* amorphous indium-zinc oxide (1:2 In:Zn), Zn atom (bonded to 4 O; 3.46 Å from the defect) at interstitial H (charge -1; as a hydroxyl; nearest metals Zn at 2.2 Å, Zn at 2.5 Å, Zn at 2.6 Å, In at 2.8 Å and In at 2.9 Å): HSE06 on r2SCAN geometries (remark: such values missed their lab check; a learned potential made the glass; it may ionize in a larger cell; metals trap two of the electrons, and in HSE06 such forms are almost never as stable as charge +1) ⁶⁷Zn quadrupole coupling C_Q (eQV_zz/h) -29.1 MHz